Simulation summary

TiZrPb$_{2}$O$_{6}$ (R3m)
functional: GW (G0W0 from PBE)
theoretical minimum direct energy gap: 3.880 eV

ScInO$_{3}$ (R3c)
functional: PBE
hole effective mass (harmonic mean over directions): 1.829 m0

Mn$_{2}$SiO$_{4}$ (Fd$\bar{3}$m)
functional: MS2
remark: not the ground state
magnetic moment: 1.43 μB per atom

ilmenite MnCoO$_{3}$, uniaxial ε_[0001] = +3%, ε$_{⊥}$ = 0
functional: PBEsol
magnetic moment: 0.00 μB per atom
experiment: unstrained MnCoO3 (ilmenite, R-3): saturation moment per atom 0.14 μB (approximate, per formula unit)

Nb$_{3}$VPt$_{4}$O$_{13}$ (R3m)
functional: r2SCAN
largest single-site spin moment (m$_{max}$): 0.420 μB

Ag3Cu3Sn2 (Pmm2), -0.75% biaxial strain in the (001) plane
functional: PBEsol
unit-cell parameter a: 4.456 angstrom
b-axis length: 5.757 angstrom
unit-cell parameter c: 5.012 angstrom
density: 9.707 g/cm^3
avg. NN distance r$_{NN}$: 2.729 angstrom
minimum first-shell distance around Cu: 2.682 angstrom

ordered CoGe$_{0.25}$Si$_{0.75}$ (R3), (0001) biaxial strain, ε$_{∥}$ = +1.5%, ε$_{⊥}$ = 0
functional: PBEsol
energy difference ΔE with respect to the unstrained lattice: 7.773 meV atom⁻¹
average of the two in-plane principal stresses (tension taken as positive): 7.225 GPa

V$_{3}$Ga$_{3}$N$_{8}$ (P$\bar{6}$), fixed In$_{3}$V$_{3}$N$_{8}$ cell
functional: PBE
avg. NN distance r$_{NN}$: 1.860 angstrom
average distance from the Ga site to its 4 nearest neighbors: 2.053 angstrom